According to PBE+D3(BJ), BiSbAs2Cl2 (P-6m2) has a DOS within ~0.2 eV of EF of 0.521 states/eV per atom.

According to PBE0@PBE, Ta2O5 (Pmmn) (uniaxially strained by -0.5% along [001]) has a computed electronic band gap of 4.7 eV. Measurements on unstrained Ta2O5 (phase not stated) find a band gap of 4.2 eV (300 K).

According to r2SCAN, La2Au2GeIn (P3m1) has a lattice constant a of 4.638 Å, a c-axis lattice parameter of 8.135 Å, a ρ of 9.413 g/cc, an average nearest-neighbor distance of 2.870 Å, a minimum distance from Au to its nearest neighbors of 2.719 Å and a longest Au bond length in the first coordination shell of 2.730 Å.

At the WC level, μ-Mo6Co7 shows a net magnetic moment μ of 0.1 Bohr magnetons per atom.